Computed values

r2SCAN+U run on FeOF (P4_2/m, no. 84) finished: mean phonon frequency ⟨ω⟩ for Fe atoms = 257 1/cm, mean phonon frequency ⟨ω⟩ for O atoms = 460 1/cm, mean phonon frequency ⟨ω⟩ for F atoms = 288 1/cm
r2SCAN+U and HSE06 run on VP2O7 (Fdd2) finished: stiffness matrix element C44 = 27.1 GPa, stiffness matrix element C55 = 39.9 GPa, stiffness matrix element C66 = 46.4 GPa
r2SCAN run on tetradymite (Bi2Te2S) (R-3m), Bi 4f core level, reference: bismuth, in space group 166 finished: BE relative to the VBM = 157.52 eV, XPS binding energy shift = 0.52 eV, initial-state BE shift = 0.30 eV, screening contribution to the core-level shift = 0.22 eV
r2SCAN run on alpha-Si3N4 finished: average on-site IFC (Si) = 579 N/m, average on-site IFC (N) = 462 N/m